Computed values

We ran PET-OMat-S (machine-learned potential) on the orthorhombic nickel germanide(001) surface (No. 62) (8.8-Å-thick slab) and found that its specific surface energy is 1.24 J m⁻². When the intermetallic Al₃Ni(111) surface (No. 221) (6.7-Å-thick slab) is calculated with DFT-PBEsol, the DOS near EF (about ±0.2 eV) is 0.475 states/eV per atom. When a neutral In-site vacancy in intermetallic Au₃In (No. 59) (32-atom supercell, Au-rich conditions) is calculated with MACE-MPA-0 (machine-learned potential), the formation enthalpy is 0.48 eV. We ran DFT-PBE on Sb replacing Sn in cubic barium tin oxide (No. 221) (1 out of 7) (remark: doubtful: it includes the strain energy of another functional's geometry) and found that its substitution energy E_sub is 0.68 eV. When the Cd₂Hg₂S₃Se(112̄0) surface (No. 156) (8.5-Å-thick slab) is calculated with DFT-PBEsol, the electron affinity is 4.67 eV. When HfTiSi4 (Amm2) is calculated with WC (remark: doubtful: it includes the strain energy of another functional's geometry), the heat of formation is -0.63 eV atom⁻¹. We ran DFT-PBE on strontium chromium vanadium oxide (Sr₂CrVO₆) (No. 225) and found that its lattice parameter a is 7.731 Å. We ran hybrid DFT (HSE06) on the (100) face of strontium calcium titanium oxide (SrCaTi₂O₆) (No. 121) (8.1-Å-thick slab) and found that its calculated direct gap Eg,dir is 4.042 eV. When the orthorhombic TiNiSi(001) surface (3.5-Å-thick slab) is calculated with DFT (LDA), the DOS near EF (about ±0.2 eV) is 1.171 states/eV per atom. When the D019 Mg₀.₂₅Cd₀.₇₅(0001) surface (No. 194) (7.5-Å-thick slab) is calculated with DFT-PBEsol, the specific surface energy is 0.58 J m⁻². When WSSe (No. 160) is calculated with PET-OMat-S+D3(BJ) (machine-learned potential), the mean atomic volume is 18.7 Å^3/atom. We ran DFT-PBEsol on the L21 Ru₂FeSn(110) surface (4.3-Å-thick slab) and found that its work function φ is 4.67 eV. We ran PET-OMat-S (machine-learned potential) on a neutral W-on-Se antisite in WMoS2Se2 (P-6m2) (24-atom cell, from the pure elements) (remark: doubtful: it includes the strain energy of another functional's geometry) and found that its formation enthalpy is 5.23 eV. We ran SevenNet-l3i5 (machine-learned potential) on the (100) face of lanthanum nickel aluminum antimonide (LaNiAlSb) (No. 31) (4.2-Å-thick slab) and found that its specific surface energy is 0.64 J m⁻². When Se replacing S in antimony sulfobromide (No. 62) (1 out of 8) is calculated with PBE+D3(BJ), the lattice parameter a is 8.202 Å, the unit cell dimension b is 3.937 Å, the c is 9.787 Å, the mean dopant-site bond length (CN = 3) is 2.727 Å and the lattice volume change on a per-atom basis is 1.102 %. We ran DFT (LDA) on Ta₂TeSe₂S (No. 156) (remark: doubtful: it includes the strain energy of another functional's geometry) and found that its heat of formation is -0.76 eV atom⁻¹. When the intermetallic CoNiAl₂(110) surface (No. 123) (4.1-Å-thick slab) is calculated with DFT-PBEsol, the net magnetization is 0.00 μB/atom. We ran DFT-PBEsol on O replacing N (site 4 of 4) in indium aluminum nitride (In₅AlN₆) (No. 146) (16.7% O-doped) and found that its calculated HOMO-LUMO gap is 0.000 eV. We ran DFT (LDA) on the full-Heusler MnCo₂Sb(110) surface (4.2-Å-thick slab) and found that its DOS near EF (about ±0.2 eV) is 1.309 states/eV per atom, its electron spin polarization in an energy window around EF is -24.75 % and its maximum local spin moment is 3.812 μ_B. We ran DFT-PBEsol on substitutional Zn in fcc palladium (1 out of 27) and found that its substitution energy E_sub is -1.52 eV. When a neutral Nb-site vacancy in titanium niobium molybdenum silicide (TiNb₂MoSi₈) (No. 21) (24-site supercell) is calculated with DFT (r2SCAN), the mean outward relaxation of the nearest neighbours around the defect is -0.080 Å and the max. displacement of host atoms is 0.225 Å. When the (100) surface of TiVO4 (I-4m2) (7.5 Å film) is calculated with DFT-PBEsol, the DOS near EF (about ±0.2 eV) is 0.400 states/eV per atom, the electron spin polarization in an energy window around EF is 66.57 % and the maximum local spin moment is 0.975 μ_B. When seifertite (silicon dioxide) is calculated with DFT-PBEsol, the electron effective mass m* is 0.41 m_e. In experiments on SiO2 (amorphous), the electron mass is 0.5 m_e (film, tunnelling effective mass, thermally grown thin oxide, Fowler-Nordheim tunnelling). We ran MACE-MPA-0 (machine-learned potential) on the (0001) face of molybdenum tin silicide (MoSnSi) (No. 153) (7.0-Å-thick slab) and found that its specific surface energy is 0.91 J m⁻². When In₃GaTeSe₃ (No. 8) is calculated with SevenNet-0+D3(BJ) (machine-learned potential), the K0 is 28 GPa. When a (010) surface slab of intermetallic Fe₂Co (approximately 8 Å thick, {110} in cubic notation) is calculated with DFT-PBEsol, the DOS near EF (about ±0.2 eV) is 0.928 states/eV per atom, the electron spin polarization in an energy window around EF is -48.38 % and the maximum local spin moment is 2.688 μ_B. We ran DFT-PBE on the (111) surface of alpha-Sn (Fd-3m) (11.3 Å film, hydrogen-capped) and found that its ionization energy is 4.38 eV. When hafnium zirconium nitride (HfZr₂N₃) (No. 12) is calculated with MACE-MPA-0 (machine-learned potential), the K0 is 259 GPa. When a neutral O-site vacancy (site 3 of 3) in cadmium zinc oxide (Cd₅ZnO₆) (No. 164) (36-site supercell) is calculated with PBE+D3(BJ), the net spin magnetisation per cell is 0.092 μ_B and the maximum local spin moment is 0.016 μ_B. When an isolated sheet of Zr₄S₄TeSe₃ is calculated with revTPSS, the electron affinity is 5.26 eV. When In replacing Ge in ordered Ge₀.₅Si₀.₅C (No. 115) (1 out of 8) is calculated with PET-OMat-S (machine-learned potential), the substitution energy E_sub is 2.41 eV. When an isolated sheet of hafnium platinum sulfide (HfPt₂S₆) (No. 162) (2-layer-thick film) is calculated with PBE+D3(BJ), the electron affinity is 4.79 eV.